Computed values

Cu2CdGeTe4 (space group P1, triclinic) by AM05 (remark: doubtful: it includes the strain energy of another functional's geometry) -> heat of formation 0.0 eV/atom
Sn3Ge2Si7 (space group Cm, monoclinic) by MS-B86bl (remark: doubtful: it includes the strain energy of another functional's geometry) -> heat of formation 0.1 eV/atom